## triclinic SnSiGe2O8 in P-1, under biaxial strain of -0.5% in the (001) plane
SevenNet-0 (machine-learned potential) results
energy relative to the unstrained cell: 0.567 meV/atom
mean in-plane stress, positive in tension: -1.839 GPa

## rhombohedral InGaAl2O6 in R3, under biaxial strain of +2.4% in the (0001) plane, other dimensions fixed
MACE-MPA-0 (machine-learned potential) results
energy relative to the unstrained cell: 17.26 meV/atom
mean in-plane stress, positive in tension: 10.79 GPa

## θ-aluminum oxide, -2% strain applied along the [001] axis
rigid-ion Morse (force field) results
energy relative to the unstrained cell: 2.764 meV/atom
uniaxial stress, positive in tension: -4.955 GPa

## In2AlN3 in P3m1, +1% biaxial strain in the (10-10) plane
SevenNet-0+D3(BJ) (machine-learned potential) results
energy relative to the unstrained cell: 2.178 meV/atom
mean in-plane stress, positive in tension: 2.491 GPa

## thortveitite-type Mg2As2O7 in C2/m, +2% biaxial strain in the (001) plane
SevenNet-0 (machine-learned potential) results
energy relative to the unstrained cell: 3.989 meV/atom
mean in-plane stress, positive in tension: 2.547 GPa

## orthorhombic aluminium niobate (AlNbO4) in Cmmm, +2% strain applied along the [001] axis
LDA results
energy relative to the unstrained cell: 4.964 meV/atom
uniaxial stress, positive in tension: 8.011 GPa

## monoclinic Ag2CuSn in P21/m, under biaxial strain of +2.4% in the (001) plane, other dimensions fixed
PBE results
remark: doubtful
energy relative to the unstrained cell: 10.46 meV/atom

## rhombohedral sodium indate (NaInO2) in R-3m, under biaxial strain of +2.4% in the (0001) plane
revPBE+D3 results
energy relative to the unstrained cell: 10.22 meV/atom
mean in-plane stress, positive in tension: 5.013 GPa

## tetragonal YSc2InN4 in I-4m2, under biaxial strain of +1.5% in the (001) plane
PET-OMAD-S+D3(BJ) (machine-learned potential) results
energy relative to the unstrained cell: 6.232 meV/atom
mean in-plane stress, positive in tension: 5.350 GPa

## PbTeO3 in P21/m, -1% uniaxial strain along [010]
SevenNet-0 (machine-learned potential) results
energy relative to the unstrained cell: 0.333 meV/atom
uniaxial stress, positive in tension: -0.602 GPa

## monoclinic InGa2AlAs4 in Cm, -1.5% strain applied along the [001] axis
PET-OMat-S (machine-learned potential) results
energy relative to the unstrained cell: 1.551 meV/atom
uniaxial stress, positive in tension: -1.320 GPa

## trigonal Sn5SiGe6 in P31m, shear strain of +4.5% between the [1-100] and [11-20] directions
PBE results
energy relative to the unstrained cell: 5.816 meV/atom
shear stress: 1.431 GPa